First-principles data

formula	space group	functional	density [g/cm³]	mean distance to the nearest neighbour [Å]	lattice constant a [Å]	lattice constant c [Å]	mean distance from the As site to its 2 nearest neighbours [Å]
CaSnAs2	I-42d	r2SCAN meta-GGA	4.303	2.680	7.012	9.691	2.593